DFT results

According to DFT (r2SCAN), P_W⁰ in alpha-WP2 (36-atom supercell) has an avg. 1NN radial relaxation around the defect (+ outward, − inward) of 0.053 Å and a maximum host-atom displacement Δr_max of 0.128 Å. According to DFT (r2SCAN), Vac_Se⁰ (site 1 of 3) in HgZn5S3Se3 in Pmm2 (24-atom supercell) has an avg. 1NN radial relaxation around the defect (+ outward, − inward) of -0.234 Å and a maximum host-atom displacement Δr_max of 1.825 Å. At the hybrid DFT (HSE06) level, Zn_Cd⁰ (next to 1 S and 3 Te) in Cd3ZnSTe3 in Amm2 (32-atom supercell) shows an avg. 1NN radial relaxation around the defect (+ outward, − inward) of -0.141 Å and a maximum host-atom displacement Δr_max of 0.151 Å. According to DFT (PBEsol), a neutral Co vacancy in CoHfF6 in R-3 (32-atom cell) has an avg. 1NN radial relaxation around the defect (+ outward, − inward) of 0.186 Å and a maximum host-atom displacement Δr_max of 0.657 Å. According to DFT (r2SCAN), Vac_In⁰ in BiInF6 in R-3 (32-atom supercell) has an avg. 1NN radial relaxation around the defect (+ outward, − inward) of 0.273 Å and a maximum host-atom displacement Δr_max of 0.291 Å. At the DFT (r2SCAN) level, Vac_N⁰ (site 1 of 4) in Sc7AlN8 in P2/m (32-atom supercell) shows an avg. 1NN radial relaxation around the defect (+ outward, − inward) of 0.063 Å and a maximum host-atom displacement Δr_max of 0.074 Å. At the DFT (r2SCAN) level, Ga_Zn⁰ (8-fold site) in Ca2Zn3InGa4 in P-4m2 (30-atom supercell) shows an avg. 1NN radial relaxation around the defect (+ outward, − inward) of 0.021 Å and a maximum host-atom displacement Δr_max of 0.041 Å. At the DFT (r2SCAN) level, Vac_Zr⁰ (site 1 of 4) in Zr8Ga4CN3 in P-3m1 (48-atom supercell) shows an avg. 1NN radial relaxation around the defect (+ outward, − inward) of 0.189 Å and a maximum host-atom displacement Δr_max of 0.602 Å. According to DFT (r2SCAN), S_Pb⁰ (site 2 of 3) in Mg2Pb5S7 in C2/m (42-atom supercell) has an avg. 1NN radial relaxation around the defect (+ outward, − inward) of 0.069 Å and a maximum host-atom displacement Δr_max of 0.286 Å. According to DFT (r2SCAN), Pt_Au⁰ in Y3Pt2Au3 in P31m (24-atom supercell) has an avg. 1NN radial relaxation around the defect (+ outward, − inward) of -0.027 Å and a maximum host-atom displacement Δr_max of 0.108 Å. According to DFT (r2SCAN), Vac_Sn⁰ in PdSnS in P213 (24-atom supercell) has an avg. 1NN radial relaxation around the defect (+ outward, − inward) of 0.041 Å and a maximum host-atom displacement Δr_max of 0.151 Å. According to DFT (r2SCAN), Ti_Zr⁰ in ZrTiNb2N4 in P3m1 (32-atom supercell) has an avg. 1NN radial relaxation around the defect (+ outward, − inward) of -0.050 Å and a maximum host-atom displacement Δr_max of 0.050 Å.